Calculated properties

PBE predicts that wurtzite boron monophosphide has a density ρ of 2.95 g/cc, an energy relative to competing phases of 11 meV atom⁻¹ and a cohesive energy of 5.28 eV per atom. In the lab, BP (F-43m) shows a cohesive energy of 229 kcal/mol (four-coordinate structure). In the lab, BP (cubic, F-43m) shows a density of 2.97 g/cm³ (theoretical density).
LDA gives IrHfSi (#189) (compare: structure) a DFT-LDA atomic volume of 15.14 Å^3/atom and a LDA-calculated formation enthalpy ΔHf at 0 K of -1.103 eV per atom.
r²SCAN+rVV10 gives Cr5O9Cl6 (Pm) a largest local moment of 2.33 Bohr magnetons, a saturation magnetization of 0.00 T and an E(lowest non-FM order) − E(FM) of -2 meV per magnetic atom.
r²SCAN+rVV10 gives ordered Bi2Se1.5S1.5 (#11) a volume per atom of 26.6 Å^3/atom.